We ran the Boltzmann equation for a metal (on r²SCAN's electron-phonon coupling, with PBEsol's spin-orbit correction) on Pd₅Ag₃Au₄ (space group P4̄m2) (spin-orbit: if heavy) and found that its phonon contribution to the electrical resistivity at 300 K at the r2SCAN level, with any spin-orbit coupling (SOC) correction included is 4.16 μΩ·cm, its lowest principal value of ρ_e-ph at 300 K from r2SCAN with any correction for spin-orbit interaction is 3.52 μΩ·cm, its resistivity anisotropy ρ_max/ρ_min (r2SCAN, with any spin-orbit correction) is 1.86, its electron λ_mfp (300 K, r2SCAN, any SOC correction applied) is 57.8 nm, its electron mean free time in the Drude model at 300 K is 72.8 fs and its r2SCAN resistivity of a square wire of width 8 nm at 300 K, including any spin-orbit correction is 36.4 μΩ·cm. When Sc₂SiBSe (space group P6₃/mmc) (spin-orbit: if heavy) is calculated with phonons alone in r²SCAN, at 300 K, the phonon contribution to the electrical resistivity at 300 K at the r2SCAN level, with any spin-orbit coupling (SOC) correction included is 23.06 μΩ·cm and the electron λ_mfp (300 K, r2SCAN, any SOC correction applied) is 8.2 nm. We ran the Boltzmann equation for a metal (on r²SCAN's electron-phonon coupling, with PBEsol's spin-orbit correction) on D019 WIr₃ (space group P6₃/mmc) (spin-orbit: if heavy) and found that its phonon contribution to the electrical resistivity at 300 K at the r2SCAN level, with any spin-orbit coupling (SOC) correction included is 22.41 μΩ·cm, its lowest principal value of ρ_e-ph at 300 K from r2SCAN with any correction for spin-orbit interaction is 19.67 μΩ·cm, its resistivity anisotropy ρ_max/ρ_min (r2SCAN, with any spin-orbit correction) is 1.22, its electron λ_mfp (300 K, r2SCAN, any SOC correction applied) is 5.7 nm, its Drude relaxation time at 300 K (r2SCAN, with any spin-orbit correction) is 10.4 fs and its resistivity of a square wire of width 8 nm at 300 K is 27.0 μΩ·cm. We ran phonons alone in r²SCAN, at 300 K on Zr₃GeC (space group Cmcm) (spin-orbit: if heavy) and found that its phonon contribution to the electrical resistivity at 300 K at the r2SCAN level, with any spin-orbit coupling (SOC) correction included is 31.07 μΩ·cm and its electron λ_mfp (300 K, r2SCAN, any SOC correction applied) is 5.1 nm. We ran the Boltzmann equation for a metal (on r²SCAN's electron-phonon coupling, with PBEsol's spin-orbit correction) on Hf₃ZrB₄ (space group Pmm2) (spin-orbit: if heavy) and found that its phonon contribution to the electrical resistivity at 300 K at the r2SCAN level, with any spin-orbit coupling (SOC) correction included is 19.31 μΩ·cm, its phonon contribution to the resistivity at T = 300 K along the best-conducting axis is 11.06 μΩ·cm, its resistivity anisotropy ρ_max/ρ_min is 3.27, its electron λ_mfp (300 K, r2SCAN, any SOC correction applied) is 6.4 nm, its Drude relaxation time at 300 K (r2SCAN, with any spin-orbit correction) is 10.5 fs and its r2SCAN resistivity of a square wire of width 8 nm at 300 K, including any spin-orbit correction is 15.5 μΩ·cm. When Na5Ca2N (space group R-3m) (spin-orbit: if heavy) is calculated with phonons alone in r²SCAN, at 300 K, the phonon contribution to the electrical resistivity at 300 K at the r2SCAN level, with any spin-orbit coupling (SOC) correction included is 5.14 μΩ·cm and the electron λ_mfp (300 K, r2SCAN, any SOC correction applied) is 34.5 nm. When Zr₄InC₃ (space group P6₃/mmc) (spin-orbit: if heavy) is calculated with phonons alone in r²SCAN, at 300 K, the phonon contribution to the electrical resistivity at 300 K at the r2SCAN level, with any spin-orbit coupling (SOC) correction included is 23.19 μΩ·cm and the electron λ_mfp (300 K, r2SCAN, any SOC correction applied) is 12.2 nm. When PdPtZn₂ (space group P4/mmm) (spin-orbit: if heavy) is calculated with the Boltzmann equation for a metal (on r²SCAN's electron-phonon coupling, with PBEsol's spin-orbit correction), the phonon contribution to the electrical resistivity at 300 K at the r2SCAN level, with any spin-orbit coupling (SOC) correction included is 3.90 μΩ·cm, the lowest principal value of ρ_e-ph at 300 K from r2SCAN with any correction for spin-orbit interaction is 2.96 μΩ·cm, the resistivity anisotropy ρ_max/ρ_min (r2SCAN, with any spin-orbit correction) is 1.57, the electron λ_mfp (300 K, r2SCAN, any SOC correction applied) is 32.6 nm, the Drude relaxation time at 300 K (r2SCAN, with any spin-orbit correction) is 25.1 fs and the r2SCAN resistivity of a square wire of width 8 nm at 300 K, including any spin-orbit correction is 13.5 μΩ·cm. We ran the Boltzmann equation for a metal (on r²SCAN's electron-phonon coupling, with PBEsol's spin-orbit correction) on MgPt (space group P4/mmm) (spin-orbit: if heavy) and found that its phonon contribution to the electrical resistivity at 300 K at the r2SCAN level, with any spin-orbit coupling (SOC) correction included is 3.03 μΩ·cm, its lowest principal value of ρ_e-ph at 300 K from r2SCAN with any correction for spin-orbit interaction is 2.59 μΩ·cm, its resistivity anisotropy ρ_max/ρ_min (r2SCAN, with any spin-orbit correction) is 1.28, its electron λ_mfp (300 K, r2SCAN, any SOC correction applied) is 44.0 nm, its Drude relaxation time at 300 K (r2SCAN, with any spin-orbit correction) is 34.0 fs and its r2SCAN resistivity of a square wire of width 8 nm at 300 K, including any spin-orbit correction is 11.9 μΩ·cm. We ran phonons alone in r²SCAN, at 300 K on Pd4Ag3Zn (space group P4/mmm) (spin-orbit: if heavy) and found that its phonon contribution to the electrical resistivity at 300 K at the r2SCAN level, with any spin-orbit coupling (SOC) correction included is 2.46 μΩ·cm and its electron λ_mfp (300 K, r2SCAN, any SOC correction applied) is 49.2 nm. We ran the Boltzmann equation for a metal (on r²SCAN's electron-phonon coupling, with PBEsol's spin-orbit correction) on ScHfN₂ (space group P4/mmm) (spin-orbit: if heavy) and found that its phonon contribution to the electrical resistivity at 300 K at the r2SCAN level, with any spin-orbit coupling (SOC) correction included is 10.22 μΩ·cm, its lowest principal value of ρ_e-ph at 300 K from r2SCAN with any correction for spin-orbit interaction is 9.68 μΩ·cm, its resistivity anisotropy ρ_max/ρ_min (r2SCAN, with any spin-orbit correction) is 1.09, its electron λ_mfp (300 K, r2SCAN, any SOC correction applied) is 11.0 nm, its Drude relaxation time at 300 K (r2SCAN, with any spin-orbit correction) is 10.3 fs and its r2SCAN resistivity of a square wire of width 8 nm at 300 K, including any spin-orbit correction is 19.1 μΩ·cm. We ran phonons alone in r²SCAN, at 300 K on Li₄Cu₃Ge₂C₆ (space group P321) (spin-orbit: if heavy) and found that its phonon contribution to the electrical resistivity at 300 K at the r2SCAN level, with any spin-orbit coupling (SOC) correction included is 16.12 μΩ·cm and its electron λ_mfp (300 K, r2SCAN, any SOC correction applied) is 25.7 nm. We ran phonons alone in r²SCAN, at 300 K on CoGe (space group P-62m) (spin-orbit: if heavy) and found that its phonon contribution to the electrical resistivity at 300 K at the r2SCAN level, with any spin-orbit coupling (SOC) correction included is 6.44 μΩ·cm and its electron λ_mfp (300 K, r2SCAN, any SOC correction applied) is 18.3 nm. When Sc2Al5Si (space group P4/mmm) (spin-orbit: if heavy) is calculated with phonons alone in r²SCAN, at 300 K, the phonon contribution to the electrical resistivity at 300 K at the r2SCAN level, with any spin-orbit coupling (SOC) correction included is 12.95 μΩ·cm and the electron λ_mfp (300 K, r2SCAN, any SOC correction applied) is 10.6 nm. When YZrNbB6 (space group P6mm) (spin-orbit: if heavy) is calculated with phonons alone in r²SCAN, at 300 K, the phonon contribution to the electrical resistivity at 300 K at the r2SCAN level, with any spin-orbit coupling (SOC) correction included is 10.67 μΩ·cm and the electron λ_mfp (300 K, r2SCAN, any SOC correction applied) is 26.3 nm. When B31 nickel monosilicide (spin-orbit: if heavy) is calculated with phonons alone in r²SCAN, at 300 K, the phonon contribution to the electrical resistivity at 300 K at the r2SCAN level, with any spin-orbit coupling (SOC) correction included is 9.28 μΩ·cm and the electron λ_mfp (300 K, r2SCAN, any SOC correction applied) is 14.4 nm. We ran phonons alone in r²SCAN, at 300 K on ZrBeSi (space group P6₃/mmc) (spin-orbit: if heavy) and found that its phonon contribution to the electrical resistivity at 300 K at the r2SCAN level, with any spin-orbit coupling (SOC) correction included is 14.51 μΩ·cm and its electron λ_mfp (300 K, r2SCAN, any SOC correction applied) is 31.4 nm. When Pd₂CuSn (space group P4/mmm) (spin-orbit: if heavy) is calculated with the Boltzmann equation for a metal (on r²SCAN's electron-phonon coupling, with PBEsol's spin-orbit correction), the phonon contribution to the electrical resistivity at 300 K at the r2SCAN level, with any spin-orbit coupling (SOC) correction included is 11.34 μΩ·cm, the lowest principal value of ρ_e-ph at 300 K from r2SCAN with any correction for spin-orbit interaction is 8.24 μΩ·cm, the resistivity anisotropy ρ_max/ρ_min (r2SCAN, with any spin-orbit correction) is 1.69, the electron λ_mfp (300 K, r2SCAN, any SOC correction applied) is 10.3 nm, the electron mean free time in the Drude model at 300 K is 10.5 fs and the r2SCAN resistivity of a square wire of width 8 nm at 300 K, including any spin-orbit correction is 17.4 μΩ·cm. When Sc₂HfTaCN₃ (space group P4mm) (spin-orbit: if heavy) is calculated with the Boltzmann equation for a metal (on r²SCAN's electron-phonon coupling, with PBEsol's spin-orbit correction), the phonon contribution to the electrical resistivity at 300 K at the r2SCAN level, with any spin-orbit coupling (SOC) correction included is 24.79 μΩ·cm, the phonon contribution to the resistivity at T = 300 K along the best-conducting axis is 17.65 μΩ·cm, the resistivity anisotropy ρ_max/ρ_min is 7.36, the electron λ_mfp (300 K, r2SCAN, any SOC correction applied) is 6.9 nm, the Drude relaxation time at 300 K (r2SCAN, with any spin-orbit correction) is 7.8 fs and the r2SCAN resistivity of a square wire of width 8 nm at 300 K, including any spin-orbit correction is 28.8 μΩ·cm. When Sc₄AsSe₃ (space group P3̄m1) (spin-orbit: if heavy) is calculated with phonons alone in r²SCAN, at 300 K, the phonon contribution to the electrical resistivity at 300 K at the r2SCAN level, with any spin-orbit coupling (SOC) correction included is 33.75 μΩ·cm and the electron λ_mfp (300 K, r2SCAN, any SOC correction applied) is 6.9 nm. We ran the Boltzmann equation for a metal (on r²SCAN's electron-phonon coupling, with PBEsol's spin-orbit correction) on Ta₃Re (space group Immm) (spin-orbit: if heavy) and found that its phonon contribution to the electrical resistivity at 300 K at the r2SCAN level, with any spin-orbit coupling (SOC) correction included is 10.85 μΩ·cm, its lowest principal value of ρ_e-ph at 300 K from r2SCAN with any correction for spin-orbit interaction is 9.08 μΩ·cm, its resistivity anisotropy ρ_max/ρ_min (r2SCAN, with any spin-orbit correction) is 1.74, its electron λ_mfp (300 K, r2SCAN, any SOC correction applied) is 9.7 nm, its Drude relaxation time at 300 K (r2SCAN, with any spin-orbit correction) is 12.9 fs and its r2SCAN resistivity of a square wire of width 8 nm at 300 K, including any spin-orbit correction is 18.2 μΩ·cm. We ran the Boltzmann equation for a metal (on r²SCAN's electron-phonon coupling, with PBEsol's spin-orbit correction) on HfPd₄Al (space group I4/mmm) (spin-orbit: if heavy) and found that its phonon contribution to the electrical resistivity at 300 K at the r2SCAN level, with any spin-orbit coupling (SOC) correction included is 16.01 μΩ·cm, its phonon contribution to the resistivity at T = 300 K along the best-conducting axis is 12.94 μΩ·cm, its resistivity anisotropy ρ_max/ρ_min is 2.36, its electron λ_mfp (300 K, r2SCAN, any SOC correction applied) is 23.2 nm, its Drude relaxation time at 300 K (r2SCAN, with any spin-orbit correction) is 29.5 fs and its r2SCAN resistivity of a square wire of width 8 nm at 300 K, including any spin-orbit correction is 24.8 μΩ·cm. When TiTaTc₂ (space group Fm3̄m) (spin-orbit: if heavy) is calculated with the Boltzmann equation for a metal (on r²SCAN's electron-phonon coupling, with PBEsol's spin-orbit correction), the phonon contribution to the electrical resistivity at 300 K at the r2SCAN level, with any spin-orbit coupling (SOC) correction included is 9.98 μΩ·cm, the lowest principal value of ρ_e-ph at 300 K from r2SCAN with any correction for spin-orbit interaction is 9.98 μΩ·cm, the resistivity anisotropy ρ_max/ρ_min (r2SCAN, with any spin-orbit correction) is 1.00, the electron λ_mfp (300 K, r2SCAN, any SOC correction applied) is 9.8 nm, the Drude relaxation time at 300 K (r2SCAN, with any spin-orbit correction) is 12.6 fs and the r2SCAN resistivity of a square wire of width 8 nm at 300 K, including any spin-orbit correction is 20.8 μΩ·cm. When Sc₄Zr₂Si₃B₃Se₃ (space group P6̄2m) (spin-orbit: if heavy) is calculated with phonons alone in r²SCAN, at 300 K, the phonon contribution to the electrical resistivity at 300 K at the r2SCAN level, with any spin-orbit coupling (SOC) correction included is 19.65 μΩ·cm and the electron λ_mfp (300 K, r2SCAN, any SOC correction applied) is 20.1 nm. When Ni₂GaAl (space group Fm3̄m) (spin-orbit: if heavy) is calculated with phonons alone in r²SCAN, at 300 K, the phonon contribution to the electrical resistivity at 300 K at the r2SCAN level, with any spin-orbit coupling (SOC) correction included is 7.22 μΩ·cm and the electron λ_mfp (300 K, r2SCAN, any SOC correction applied) is 13.8 nm. We ran phonons alone in r²SCAN, at 300 K on Sc₂Zr₅B₁₂N (space group R3̄m) (spin-orbit: if heavy) and found that its phonon contribution to the electrical resistivity at 300 K at the r2SCAN level, with any spin-orbit coupling (SOC) correction included is 16.31 μΩ·cm and its electron λ_mfp (300 K, r2SCAN, any SOC correction applied) is 24.6 nm. We ran phonons alone in r²SCAN, at 300 K on Nb₃Tc₂Ru₂Zn₂ (space group I4/mmm) (spin-orbit: if heavy) and found that its phonon contribution to the electrical resistivity at 300 K at the r2SCAN level, with any spin-orbit coupling (SOC) correction included is 19.38 μΩ·cm and its electron λ_mfp (300 K, r2SCAN, any SOC correction applied) is 10.8 nm. When Zr₂CI₂ (space group P3̄m1) (spin-orbit: if heavy) is calculated with the Boltzmann equation for a metal (on r²SCAN's electron-phonon coupling, with PBEsol's spin-orbit correction), the phonon contribution to the electrical resistivity at 300 K at the r2SCAN level, with any spin-orbit coupling (SOC) correction included is 49.62 μΩ·cm, the lowest principal value of ρ_e-ph at 300 K from r2SCAN with any correction for spin-orbit interaction is 33.23 μΩ·cm, the resistivity anisotropy ρ_max/ρ_min (r2SCAN, with any spin-orbit correction) is 108.57, the electronic mean free path ℓ at T = 300 K is 20.9 nm, the Drude relaxation time at 300 K (r2SCAN, with any spin-orbit correction) is 34.3 fs and the r2SCAN resistivity of a square wire of width 8 nm at 300 K, including any spin-orbit correction is 65.5 μΩ·cm. When Zr2MoN2 (space group P4/nmm) (spin-orbit: if heavy) is calculated with phonons alone in r²SCAN, at 300 K, the phonon contribution to the electrical resistivity at 300 K at the r2SCAN level, with any spin-orbit coupling (SOC) correction included is 14.53 μΩ·cm and the electron λ_mfp (300 K, r2SCAN, any SOC correction applied) is 12.0 nm. We ran phonons alone in r²SCAN, at 300 K on Sc₃Si₂B₄ (space group P6̄2m) (spin-orbit: if heavy) and found that its phonon contribution to the electrical resistivity at 300 K at the r2SCAN level, with any spin-orbit coupling (SOC) correction included is 10.45 μΩ·cm and its electron λ_mfp (300 K, r2SCAN, any SOC correction applied) is 16.9 nm. When Zr2Sn (space group P63/mmc) (spin-orbit: if heavy) is calculated with the Boltzmann equation for a metal (on r²SCAN's electron-phonon coupling, with PBEsol's spin-orbit correction), the phonon contribution to the electrical resistivity at 300 K at the r2SCAN level, with any spin-orbit coupling (SOC) correction included is 50.84 μΩ·cm, the lowest principal value of ρ_e-ph at 300 K from r2SCAN with any correction for spin-orbit interaction is 27.17 μΩ·cm, the resistivity anisotropy ρ_max/ρ_min (r2SCAN, with any spin-orbit correction) is 3.32, the electron λ_mfp (300 K, r2SCAN, any SOC correction applied) is 11.4 nm, the Drude relaxation time at 300 K (r2SCAN, with any spin-orbit correction) is 35.4 fs and the r2SCAN resistivity of a square wire of width 8 nm at 300 K, including any spin-orbit correction is 49.8 μΩ·cm. When Ti2GeN (space group P63/mmc) (spin-orbit: if heavy) is calculated with phonons alone in r²SCAN, at 300 K, the phonon contribution to the electrical resistivity at 300 K at the r2SCAN level, with any spin-orbit coupling (SOC) correction included is 19.37 μΩ·cm and the electron λ_mfp (300 K, r2SCAN, any SOC correction applied) is 5.7 nm.